[r2SCAN+rVV10//rev-vdW-DF2] reaction 3 Ir(Me-amd)(CO)2(g) + 5 SiH3N(CH3)2(g) → Ir3Si5(s) + 3 CH3CHNCH3(g) + 5 CH3NCH2(g) + 3 HCN(g) + 6 CO(g) + 23/2 H2(g), Me-amd: N,N'-dimethylacetamidinate (remark: this method missed its lab check, putting depositions too far uphill): ΔE_elec of reaction = 11.91 eV, reaction free energy at 200 °C with each gas at 1 bar = -2.99 eV, reaction free energy at 300 °C with each gas at 1 bar = -5.62 eV, reaction free energy at 400 °C with each gas at 1 bar = -8.26 eV
[r2SCAN+rVV10//rev-vdW-DF2] reaction Rh(EtCp)(chd)(g) + 13 O2(g) → Rh(s) + 13 CO2(g) + 17/2 H2(g), chd: 1,3-cyclohexadiene (remark: this method missed its lab check, putting depositions too far uphill): ΔE_elec of reaction = -49.76 eV, reaction free energy at 200 °C with each gas at 1 bar = -55.01 eV, reaction free energy at 300 °C with each gas at 1 bar = -55.86 eV, reaction free energy at 400 °C with each gas at 1 bar = -56.74 eV